RPBE gives barium-I a C33 of 10.6 GPa, a C44 of 9.4 GPa and a C66 of 9.4 GPa. As measured, it has a C44 of 10 GPa (bcc).

DFT (LDA) gives CaB6 in Pm-3m a C33 of 461 GPa, a C44 of 39.8 GPa and a C66 of 39.8 GPa.

r2SCAN+rVV10 predicts that scheelite YLF has a C33 of 177 GPa, a C44 of 41.0 GPa and a C66 of 22.4 GPa. Experimentally, LiYF4 (I41/a) has a C33 of 156 GPa (tetragonal, single crystal, 298 K), a C44 of 40.9 GPa (single crystal) and a C66 of 17.7 GPa (single crystal).

r2SCAN+D4 predicts that BaZnF4 (barium zinc fluoride) in Cmc21, no. 36 has a C33 of 86.3 GPa, a C44 of 20.1 GPa and a C66 of 30.0 GPa.